{"formula": "Ag2CuF4", "sg": "Cmmm, orthorhombic", "xc": "r2SCAN+U", "hull distance [meV atom⁻¹]": 119, "ρ [g/cm3]": 6.38}
{"formula": "Pt2ZrIn", "sg": "Fm-3m, cubic", "xc": "DFT-r2SCAN", "ratio of absorption cross-section to particle volume for a small sphere suspended in water at wavelengths of 400 to 700 nm [μm²/μm³]": 19, "ratio of absorption cross-section to particle volume for a small sphere suspended in water at wavelengths of 700 to 1350 nm [μm²/μm³]": 7.2}
{"formula": "Ba3Mg4In4", "sg": "Immm, orthorhombic", "xc": "DFT-r2SCAN", "principal component of the electric field gradient at the magnesium site [×10²¹ V/m²]": -0.48, "asymmetry parameter η of the Mg EFG tensor": 0.32, "magnitude of the Mg quadrupole coupling constant [MHz]": 2.33, "highest NQR transition frequency for Mg [MHz]": 0.685}
{"formula": "La2CoF8", "sg": "C2/m, monoclinic", "xc": "r2SCAN+U shifted to the HSE06 gap", "direct absorption edge (α = 1 μm⁻¹) [eV]": 5.99, "theoretical optical absorption onset relative to E_g [eV]": 0.96, "direct absorption edge (α = 10 μm⁻¹) [eV]": 8.61, "absorption coefficient at 589 nm from direct transitions [per μm]": 0.00, "photovoltaic efficiency limit of a 0.5 μm film from direct optical transitions [%]": 0.0}
{"formula": "PaCrAl", "sg": "C2/m, monoclinic", "xc": "DFT-r2SCAN", "CIELAB lightness": 80, "a*": -1, "CIELAB yellow-blue coordinate b*": 2, "metric chroma C*_ab": 3}
{"formula": "Pd2ZnSi", "sg": "Cmcm, orthorhombic", "xc": "DFT-r2SCAN", "magnitude of the Zn quadrupole coupling constant [MHz]": 5.46, "highest NQR transition frequency for Zn [MHz]": 1.46, "principal component of the electric field gradient at the silicon site [×10²¹ V/m²]": -3.38, "asymmetry parameter η of the Si EFG tensor": 0.45}
{"formula": "KGaAs2O7", "sg": "P-1, triclinic", "xc": "DFT-HSE06", "theoretical direct band gap [eV]": 5.14, "theoretical fundamental gap including spin–orbit effects [eV]": 5.06}
{"formula": "Ba6PtAg", "sg": "P-31c, trigonal", "xc": "DFT-r2SCAN", "total spin moment M_spin with spin–orbit coupling (SOC) [μB per formula unit]": 0.62}
{"formula": "Sc4Rh", "sg": "I4/m, tetragonal", "xc": "DFT-r2SCAN", "average Bader charge of Sc [e]": 0.74, "average Bader charge of Rh [e]": -2.95}
{"formula": "Rh7Ir3", "sg": "C2/m", "xc": "DFT-r2SCAN", "remark": "metallic, and in good metals electrons carry most of the heat", "B/G ratio": 1.69, "longitudinal elastic wave velocity (v_l) [km s⁻¹]": 6.00, "transverse speed of sound [km s⁻¹]": 3.45, "average sound velocity [km s⁻¹]": 3.83, "Debye temperature (Θ_D) [K]": 475, "κ_ph,min [W/m·K]": 1.2}
{"formula": "Sc3RuGa3", "sg": "C2/m, monoclinic", "xc": "DFT-r2SCAN", "CIELAB lightness": 76, "a*": 1, "CIELAB yellow-blue coordinate b*": 4, "metric chroma C*_ab": 4}
{"formula": "EuOs2P2", "sg": "I4/mmm, tetragonal", "xc": "DFT-r2SCAN", "average Bader charge of Eu [e]": 1.42, "average Bader charge of Os [e]": -0.30, "average Bader charge of P [e]": -0.41}
{"formula": "LiTl3Mn2Cl9", "sg": "P-3m1, trigonal", "xc": "r2SCAN+U", "orbital-resolved DOS at E_F for Tl 6s (eV⁻¹ per Tl atom)": 0.00, "orbital-resolved DOS at E_F for Tl 6p (eV⁻¹ per Tl atom)": 0.00, "orbital-resolved DOS at E_F for Mn 3d (eV⁻¹ per Mn atom)": 0.35, "orbital-resolved DOS at E_F for Cl 3p (eV⁻¹ per Cl atom)": 0.15}
{"formula": "Sr4CrNb3O12", "sg": "Im-3m", "xc": "r2SCAN+U", "NN Cr–O separation [Å]": 2.00, "NN Nb–O separation [Å]": 2.00, "NN Sr–O separation [Å]": 2.83}
{"formula": "Cs2NaLi2I5", "sg": "C2/m, monoclinic", "xc": "r2SCAN+rVV10", "electron mass parallel to the b-axis [m_e]": 0.32, "conduction-band effective mass along a [m_e]": 0.34, "electron effective mass perpendicular to the ab plane [m_e]": 0.37}
{"formula": "Cs2Lu7CCl18", "sg": "R-3, rhombohedral", "xc": "r2SCAN+rVV10", "J_s [T]": 0.016, "DOS spin polarization at E_F [%]": 99}
{"formula": "ScCu2Al2", "sg": "I4/mmm", "xc": "DFT-r2SCAN", "Im ε_inter at ħω = 3 eV": 13, "Im ε_inter at ħω = 5 eV": 9.3}
{"formula": "EuAg2Zn3", "sg": "P6/mmm, hexagonal", "xc": "DFT-r2SCAN", "Drude plasma frequency [eV]": 5.71, "square root of the mean-square Fermi velocity [×10⁵ m/s]": 6.67, "product of resistivity and mean free path [×10⁻¹⁶ Ω m²]": 11.4, "ħω_p,min [eV]": 5.41, "Drude plasma energy (maximum over directions) [eV]": 6.27, "ρ_0λ along the best axis [×10⁻¹⁶ Ω m²]": 9.88}
{"formula": "CdCN3H6Br3", "sg": "C2/c, monoclinic", "xc": "r2SCAN+rVV10", "energy separation between the two highest valence bands [eV]": 0.04}
{"formula": "CuInSnSe4", "sg": "I-4, tetragonal", "lab value": "CuInSnSe4 (tetragonal): band gap 0.71 eV", "xc": "r2SCAN+rVV10", "theoretical E_g [eV]": 0.61}
{"formula": "Cs3Y3PuO8", "sg": "R-3m", "xc": "r2SCAN+U", "atomic volume [Å³/atom]": 19.8}
{"formula": "ScZrSb2", "sg": "R-3m", "xc": "r2SCAN+rVV10", "density of states at the Fermi level [per eV per atom]": 0.55}
{"formula": "Ca2Pt2Sn", "sg": "C2/c", "xc": "DFT-r2SCAN", "hyperbolic bandwidth [eV]": 0.00, "⟨ε_2^inter⟩ (800–2500 nm)": 21}
{"formula": "Sr3NiP2", "sg": "Pnma, orthorhombic", "xc": "r2SCAN+rVV10", "average Bader charge of Sr [e]": 1.31, "average Bader charge of Ni [e]": -0.41, "average Bader charge of P [e]": -1.76}
{"formula": "MnCoGe", "sg": "P-62m, hexagonal", "xc": "DFT-r2SCAN", "d ln M/d ln V": 0.78, "bulk modulus of elasticity [GPa]": 136}
{"formula": "Mg2TiGa", "sg": "P4/mmm", "xc": "DFT-r2SCAN", "first-neighbor distance r(Mg–Mg) [Å]": 2.90, "NN Ti–Ga separation [Å]": 2.90}
{"formula": "Na3LaU2Te6", "sg": "C2/m", "xc": "r2SCAN+rVV10 shifted to the HSE06 gap", "theoretical optical absorption onset relative to E_g [eV]": 0.03, "direct absorption edge (α = 10 μm⁻¹) [eV]": 1.54, "absorption coefficient at 589 nm from direct transitions [per μm]": 14, "photovoltaic efficiency limit of a 0.5 μm film from direct optical transitions [%]": 31.8}
{"formula": "Sr3In2As4", "sg": "C2/c, monoclinic", "xc": "r2SCAN+rVV10", "B_0 [GPa]": 46}
{"formula": "Sr4Pd5P5", "sg": "Cmcm, orthorhombic", "xc": "DFT-r2SCAN", "Im ε_inter at ħω = 0.5 eV": 40, "Im ε_inter at ħω = 0.75 eV": 23, "Im ε_inter at ħω = 1 eV": 15, "Im ε_inter at ħω = 1.25 eV": 12, "Im ε_inter at ħω = 1.5 eV": 10, "Im ε_inter at ħω = 2 eV": 8.6}
{"formula": "CsGaSnTe3", "sg": "Cmcm, orthorhombic", "xc": "r2SCAN+rVV10", "450 nm reflectance [%]": 35, "550 nm reflectance [%]": 31, "633 nm reflectance [%]": 34, "650 nm reflectance [%]": 34}
{"formula": "MgAu3Zn3", "sg": "R-3", "xc": "DFT-r2SCAN", "Im ε_inter at ħω = 3 eV": 9.9, "Im ε_inter at ħω = 5 eV": 4.1}
{"formula": "Ti2V3Si4", "sg": "P21/c", "xc": "DFT-r2SCAN", "unscreened Drude ħω_p [eV]": 2.78, "lowest principal unscreened plasma frequency [eV]": 2.60, "energy of the lowest-lying plasmon [eV]": 19.73, "solar absorptance at zero transmittance [%]": 45, "luminous transmittance T_lum for a 10 nm thin film [%]": 27, "hyperbolic bandwidth [eV]": 0.00}